Simulation summary

compound; symmetry; theory; remark; ΔH_mix relative to NiSnO₃ (R3̄) and NiPbO₃ (R3̄) [meV atom⁻¹]
Ni₂SnPbO₆; R3; HSE06; doubtful: the cell and its end members may not have kept one structure; -65.11